Calculated properties

r²SCAN+U predicts that NiAg2Cl6 (C2/m, no. 12) has a magnetic moment per atom of 0.00 μB/atom.
r²SCAN+rVV10 gives Sb4Te3 (P-3m1, no. 164) a magnetic moment per atom of 0.00 μB/atom.
r²SCAN+U predicts that PdNiBa2O5 (P-1, no. 2) (remark: the magnetic order is undecided) has a magnetic moment per atom of 0.03 μB/atom.
r2SCAN predicts that Ti3RuGa2Ge3 (Pmmm) has a magnetic moment per atom of 0.00 μB/atom.